| crystal | case | theory | remark | result |
|---|---|---|---|---|
| bare Al(111) slab | Cl atom (bonded to Al of the surface; one of 2 alike) of intact adsorbed Si2Cl6, surface concentration Γ = 0.91 nm⁻² | RPBE ΔSCF on r2SCAN+rVV10 geometries | not checked against measurements; partly dissociated, with a bond stretched by over 18%; at best metastable, as a reacted form is lower | ΔBE(Cl 2p3/2) vs. Cl bonded to Si in Si2Cl6(g) (adsorbate-free surface work function Φ added) -3.64 eV |
| bare Ta(110) slab | Cl atom (bonded to 4 Ta of the surface) of reacted TaCl5 (split into Cl3Ta (on Ta) and 2 × Cl (on Ta)), surface concentration Γ = 0.81 nm⁻² | RPBE ΔSCF on r2SCAN+rVV10 geometries | not checked against measurements; other products may be lower | ΔEB(Cl 2p3/2) + Φ(adsorbate-free surface), relative to the average over 5 Cl bonded to Ta in gaseous TaCl5 -1.32 eV |
| bare monoclinic HfO2(-111) | Cl atom (in Cl3Si; bonded to Si, and to Hf of the surface; Cl-Si 2.22 Å, Cl-surface Hf 2.67 Å) of the adsorbed product of the step SiCl3* → SiCl2* + Cl* (earlier: Si2Cl6 dissociates at its bond to SiCl3; SiCl3 = trichlorosilyl), coverage 0.76 per nm² | HSE06 ΔSCF on r2SCAN+rVV10 geometries | not checked against measurements; the product may have lower forms | Cl 2p3/2 core-level shift (CLS) from the line of Cl bound to Si in gas-phase Si2Cl6 -1.77 eV |
| bare InAs (110) substrate | Cl atom (bonded to In of the surface) of the adsorbed product of the step HfCl4 → HfCl3* + Cl*, surface concentration Γ = 0.64 nm⁻² | PBEsol ΔSCF on r2SCAN+rVV10 geometries | not checked against measurements; the product may have lower forms | Cl 2p3/2 core-level shift (CLS) from the line of Cl bound to Hf in gas-phase HfCl4 -3.70 eV |
| α-cristobalite SiO2(101) with a surface OCH3 density of 4.9 nm⁻² | Cl atom (bonded to C of the surface) of reacted SiCl4 (split into Cl3Si (on O) and CH3Cl (with CH3 from the slab, with no bond to the surface)), surface concentration Γ = 0.61 nm⁻² | HSE06 ΔSCF on r2SCAN+rVV10 geometries | not checked against measurements; other products may be lower | Cl 2p3/2 core-level shift (CLS) from the line of Cl bound to Si in gas-phase SiCl4 -2.18 eV |
| bare TiN(100) | Cl atom (in Cl4W; bonded to W, and to Ti of the surface; one of 4 alike) of reacted WCl6 (split into Cl4W (on N and Ti) and 2 × Cl (on Ti)), coverage 0.86 per nm² | PBEsol ΔSCF on r2SCAN+rVV10 geometries | not checked against measurements; other products may be lower | ΔBE(Cl 2p3/2) vs. Cl bonded to W in WCl6(g) (adsorbate-free surface work function Φ added) -3.63 eV |
| Ir(111), with a quarter layer of O in fcc hollows (2×2) | Cl atom (bonded to Ge; 4.0 Å above the adsorbate-free surface's top heavy atom) of intact adsorbed GeCl4, coverage 0.98 per nm² | r2SCAN ΔSCF on r2SCAN+rVV10 geometries | not checked against measurements; at best metastable, as a reacted form is lower | ΔBE(Cl 2p3/2) vs. Cl bonded to Ge in GeCl4(g) (adsorbate-free surface work function Φ added) -2.77 eV; Cl 2p3/2 BE shift, initial-state part (adsorbate-free surface WF added, reference: Cl bonded to Ge in gas-phase GeCl4) -0.68 eV; Cl 2p3/2 BE shift due to final-state effects, referenced to Cl bound to Ge in GeCl4 vapor (WF of the adsorbate-free surface added to the BE) -2.09 eV |
| bare a-Al2O3 | Cl atom (in Cl3Zr; bonded to Zr, and to Al of the surface) of reacted ZrCl4 (split into Cl3Zr (on Al and O) and Cl (on Al)), surface concentration Γ = 0.90 nm⁻² | HSE06 ΔSCF on r2SCAN+rVV10 geometries | not checked against measurements; one small patch, and a learned potential made the glass; other products may be lower | Cl 2p3/2 core-level shift (CLS) from the line of Cl bound to Zr in gas-phase ZrCl4 0.08 eV |
| Ta2O5 (amorphous, 4.7 surface OH per nm²) | Cl atom (bonded to Hf; accepting an H bond from O; one of 3 alike) of intact adsorbed HfCl4, surface concentration Γ = 0.79 nm⁻² | r2SCAN ΔSCF on r2SCAN+rVV10 geometries | not checked against measurements; one small patch, and a learned potential made the glass; the surface is metastable, as it has a lower form | Cl 2p3/2 core-level shift (CLS) from the line of Cl bound to Hf in gas-phase HfCl4 -3.06 eV; initial-state contribution to the Cl 2p3/2 core-level shift relative to Cl bonded to Hf in gas-phase HfCl4 -1.88 eV; core-hole screening part of the Cl 2p3/2 CLS relative to Cl bonded to Hf in an isolated HfCl4 molecule -1.18 eV |
| hydroxylated bixbyite In2O3(111), with 3.4 bridging OH per nm² | Cl atom (in AlCl2; bonded to Al; accepting an H bond from O) of the adsorbed product of the step O-H* + AlCl3 → O-AlCl2* + HCl, coverage 0.56 per nm² | r2SCAN ΔSCF on r2SCAN+rVV10 geometries | not checked against measurements; the product may have lower forms | Cl 2p3/2 core-level shift (CLS) from the line of Cl bound to Al in gas-phase AlCl3 -2.78 eV; initial-state contribution to the Cl 2p3/2 core-level shift relative to Cl bonded to Al in gas-phase AlCl3 -1.65 eV; core-hole screening part of the Cl 2p3/2 CLS relative to Cl bonded to Al in an isolated AlCl3 molecule -1.13 eV |
| p(2×2) asymmetric-dimer reconstruction of clean Ge(100) | Cl atom (bonded to Zr; one of 3 alike) of intact adsorbed ZrCl4, surface concentration Γ = 0.78 nm⁻² | r2SCAN ΔSCF on r2SCAN+rVV10 geometries | not checked against measurements | Cl 2p3/2 core-level shift (CLS) from the line of Cl bound to Zr in gas-phase ZrCl4 -2.78 eV; initial-state contribution to the Cl 2p3/2 core-level shift relative to Cl bonded to Zr in gas-phase ZrCl4 -0.79 eV; core-hole screening part of the Cl 2p3/2 CLS relative to Cl bonded to Zr in an isolated ZrCl4 molecule -1.99 eV |
| bare Ru(0001) slab | Cl atom (in Cl4W; bonded to W) of reacted WCl6 (split into Cl4W (on Ru) and 2 × Cl (on Ru)), surface concentration Γ = 0.99 nm⁻² | PBEsol ΔSCF on r2SCAN+rVV10 geometries | not checked against measurements; other products may be lower | ΔBE(Cl 2p3/2) vs. Cl bonded to W in WCl6(g) (adsorbate-free surface work function Φ added) -2.32 eV |
| NH2/H-terminated AlN(10-10) (one NH2 on each top-layer Al, one H on each top-layer N) | Cl atom (bonded to Al; accepting 2 H bonds from N) of intact adsorbed AlMe2Cl, surface concentration Γ = 1.08 nm⁻² | r2SCAN ΔSCF on r2SCAN+rVV10 geometries | not checked against measurements | ΔEB(Cl 2p3/2) relative to gaseous Me2AlCl, Cl bonded to Al -2.37 eV; initial-state part of the Cl 2p3/2 shift (relative to Cl bonded to Al in gaseous AlMe2Cl) -1.04 eV; final-state (screening) part of the Cl 2p3/2 shift (relative to Cl bonded to Al in gaseous AlMe2Cl) -1.33 eV |
| bare Rh(111) slab | Cl atom (in Cl3Si; bonded to Si) of the adsorbed product of the step SiCl4 → SiCl3* + Cl*, surface concentration Γ = 1.01 nm⁻² | PBEsol ΔSCF on r2SCAN+rVV10 geometries | not checked against measurements; the product may have lower forms | ΔBE(Cl 2p3/2) vs. Cl bonded to Si in SiCl4(g) (adsorbate-free surface work function Φ added) -2.38 eV |
| amorphous Si3N4 (F: 4.3 nm⁻², NH: 4.3 nm⁻²) | Cl atom (bonded to B; one of 3 alike) of intact adsorbed BCl3, surface concentration Γ = 0.86 nm⁻² | HSE06 ΔSCF on r2SCAN+rVV10 geometries | not checked against measurements; one small patch, and a learned potential made the glass; the surface is metastable, as it has a lower form | Cl 2p3/2 core-level shift (CLS) from the line of Cl bound to B in gas-phase BCl3 -3.28 eV |
| bare anatase TiO2(101) | Cl atom (bonded to Al) of intact adsorbed AlCl3, coverage 0.86 per nm² | PBEsol ΔSCF on r2SCAN+rVV10 geometries | not checked against measurements | Cl 2p3/2 core-level shift (CLS) from the line of Cl bound to Al in gas-phase AlCl3 -2.21 eV |
| bare Au(111) slab | Cl atom (bonded to 3 Au of the surface) of the adsorbed product of the step SiH2Cl2 → SiH2Cl* + Cl*, surface concentration Γ = 0.86 nm⁻² | PBEsol ΔSCF on r2SCAN+rVV10 geometries | not checked against measurements; the real surface's full reconstruction is left out; the product may have lower forms | ΔBE(Cl 2p3/2) vs. Cl bonded to Si in SiH2Cl2(g) (adsorbate-free surface work function Φ added) -3.62 eV |
| Si(100)-(2×1) with two Cl atoms per dimer, one at each end | Cl atom (in AlCl2; bonded to Al; one of 2 alike) of reacted AlMeCl2 (split into AlCl3 (with Cl from the slab, with no bond to the surface) and CH3 (on Si)), surface concentration Γ = 0.85 nm⁻² | r2SCAN ΔSCF on r2SCAN+rVV10 geometries | not checked against measurements; other products may be lower | core-level Cl 2p3/2 binding-energy shift (relative to Cl bonded to Al in gaseous AlMeCl2) -0.96 eV; initial-state part of the Cl 2p3/2 shift (relative to Cl bonded to Al in gaseous AlMeCl2) 0.19 eV; final-state (screening) part of the Cl 2p3/2 shift (relative to Cl bonded to Al in gaseous AlMeCl2) -1.15 eV |